SevenNet-l3i5 (machine-learned potential) run on PdNiSi2 (Pmm2), (110) surface, 4.6 Å film finished: γ_surf = 0.9 J m⁻²
PBEsol run on α-quartz SiO₂, (0001) surface, t_film = 9.1 Å finished: γ_surf = 2.4 J m⁻² [experiment: SiO2 (quartz, P3121): mean surface energy = 0.78 J/m² (powder)]
PBE run on C54 TiGe₂ (Fddd), (001) surface, t_film = 4.4 Å finished: γ_surf = 1.3 J m⁻²
PBEsol run on In₅P₃Sb₂ (I4̄m2), (100) surface, t_film = 4.3 Å finished: γ_surf = 0.5 J m⁻²
LDA run on WC-type NbN (P6̄m2), (112̄0) surface, t_film = 8.8 Å finished: γ_surf = 3.4 J m⁻²
PBEsol run on Al₁₂Ta (Im3̄), (001) surface, t_film = 3.8 Å (remark: doubtful: it includes the strain energy of another functional's geometry) finished: γ_surf = 1.3 J m⁻²
ADP (force field) run on Ni (Fm-3m), (111) surface, 4.0 Å film finished: γ_surf = 1.9 J m⁻² [experiment: Ni (Fm-3m): mean surface energy = 1.81 J/m² (solid-vapor, at the melting point)]
revPBE+D3(BJ) run on hexagonal Rb3Sb (P63/mmc), (0001) surface, 11.1 Å film (remark: doubtful: it includes the strain energy of another functional's geometry) finished: γ_surf = 0.3 J m⁻²
rev-vdW-DF2 run on cubic PdSe₂, (001) surface, t_film = 12.5 Å (remark: doubtful: it includes the strain energy of another functional's geometry) finished: γ_surf = 0.5 J m⁻²
PBE run on MnMo (Cmmm), (100) surface, t_film = 9.3 Å finished: γ_surf = 2.4 J m⁻²
MACE-MPA-0+D3(BJ) (machine-learned potential) run on Li₂NaH₃ (P3̄m1), (101̄0) surface, t_film = 7.9 Å finished: γ_surf = 1.0 J m⁻²
PBE run on Al₃NiRu (I4mm), (110) surface, t_film = 6.5 Å finished: γ_surf = 1.5 J m⁻²
PBE run on WTa₂Si₆ (C222), (001) surface, t_film = 13.1 Å (remark: doubtful: it includes the strain energy of another functional's geometry) finished: γ_surf = 2.2 J m⁻²
PET-OMat-S (machine-learned potential) run on Co₃Mn (Pm3̄m), (111) surface, t_film = 5.9 Å finished: γ_surf = 2.3 J m⁻²
AM05 run on MnP-type NiSi (Pnma), (001) surface, 11.2 Å film (remark: doubtful: it includes the strain energy of another functional's geometry) finished: γ_surf = 2.2 J m⁻²
vdW-DF-C09 run on ZnCdMgO₃ (P3m1), (112̄0) surface, t_film = 6.7 Å (remark: doubtful: it includes the strain energy of another functional's geometry) finished: γ_surf = 1.3 J m⁻²
PET-OMat-S (machine-learned potential) run on CuNiCo (C2/m), (100) surface, t_film = 6.1 Å finished: γ_surf = 2.2 J m⁻²
PET-OMAD-S (machine-learned potential) run on vacancy-ordered double perovskite SnRb₂Cl₆ (Fm3̄m), (111) surface, t_film = 11.7 Å finished: γ_surf = 0.0 J m⁻²
LDA run on RbF (Fm3̄m), (001) surface, t_film = 5.5 Å finished: γ_surf = 0.2 J m⁻²
r²SCAN+SOC run on ScGa₂InN₄ (P3m1), (112̄0) surface, t_film = 6.7 Å (remark: doubtful: it includes the strain energy of another functional's geometry) finished: γ_surf = 1.5 J m⁻²
r2SCAN run on MnP-type PtSi, (001) surface, t_film = 12.0 Å finished: γ_surf = 1.6 J m⁻²
PET-OMat-S (machine-learned potential) run on IrPd3 (P-3m1), (10-10) surface, 9.4 Å film finished: γ_surf = 1.4 J m⁻²
PET-OMAD-S (machine-learned potential) run on TaP (I4₁md), (110) surface, t_film = 4.7 Å finished: γ_surf = 2.4 J m⁻²
CHGNet 0.3.0+D3(BJ) (machine-learned potential) run on GeSiO₄ (P4̄2₁m), (001) surface, t_film = 11.2 Å finished: γ_surf = 2.1 J m⁻²
PBE run on wurtzite LiCl, (101̄0) surface, t_film = 13.6 Å finished: γ_surf = 0.2 J m⁻²
PBEsol run on PbSbS₂Br (C2/m), (100) surface, t_film = 13.7 Å finished: γ_surf = 0.2 J m⁻²
r2SCAN run on SnPdNiAu (P3m1), (112̄0) surface, t_film = 8.0 Å (remark: doubtful: it includes the strain energy of another functional's geometry) finished: γ_surf = 1.1 J m⁻²
PBE run on Al₂NiRu (P4/mmm), (110) surface, t_film = 10.5 Å (remark: doubtful: it includes the strain energy of another functional's geometry) finished: γ_surf = 1.9 J m⁻²
PBE run on MoGeSi (I4mm), (110) surface, t_film = 6.9 Å finished: γ_surf = 1.9 J m⁻²
r2SCAN run on NbSiC₂ (P6₃mc), (112̄0) surface, t_film = 8.0 Å (remark: doubtful: it includes the strain energy of another functional's geometry) finished: γ_surf = 1.8 J m⁻²
PET-OMat-S (machine-learned potential) run on zinc-blende GaN (F4̄3m), (110) surface, t_film = 7.9 Å finished: γ_surf = 1.8 J m⁻²
LAK run on LiBO2 (P21/c), (010) surface, 4.4 Å film (remark: doubtful: it includes the strain energy of another functional's geometry) finished: γ_surf = 1.1 J m⁻²